Simulation summary

crystal & space group & functional & B0 [GPa] \\
\hline
Li2CuFeRh4O9 & P-6m2 & r2SCAN+U & 160 \\
RbIn3 & P4/mmm & DFT-r2SCAN & 18 \\